First-principles data

crystal & system & functional & remark & result \\
\hline
bare Ge(100) p(2×2) surface with tilted dimers & surface Ge atom (bonded to 3 Ge, and to N of the adsorbate; 0.4 Å below the adsorbate-free surface's top heavy atom) beside the adsorbed product of the step SiMe3(NMe2) → SiMe3* + NMe2*, coverage 0.78 per nm² & r2SCAN ΔSCF on r2SCAN+rVV10 geometries & its lab check passed, but had no case like this; a 3p hole stands in for the 3d one; the product may have lower forms & core-level Ge 3d5/2 binding energy (from the vacuum level of the adsorbate-free surface, calibrated to one measured line) 33.95 eV; core-level Ge 3d5/2 binding-energy shift (relative to the substrate's own line) 0.15 eV; initial-state part of the Ge 3d5/2 shift (relative to the substrate's own line) -0.07 eV; final-state (screening) part of the Ge 3d5/2 shift (relative to the substrate's own line) 0.22 eV \\
Cl:Si$_{0.5}$Ge$_{0.5}$(100)-(2×1) with both atoms of every dimer singly Cl-terminated & surface Ge atom (bonded to Cl and 3 Si; 2.1 Å below the surface's top heavy atom) & PBEsol ΔSCF on r2SCAN+rVV10 geometries & one random arrangement of the alloy; a 3p hole stands in for the 3d one & core-level Ge 3d5/2 binding energy (from the vacuum level, calibrated to one measured line) 35.46 eV; core-level Ge 3d5/2 binding-energy shift (relative to the substrate's own line) 0.50 eV \\